Calculated properties

Q: What does r²SCAN give for Ni5Au2Sb (I4/mmm)?
A: The K_0 is 185 GPa.

Task: estimate the r²SCAN result for tetragonal AgIn2AsSe2 (I-4m2).
Answer: K_0 53 GPa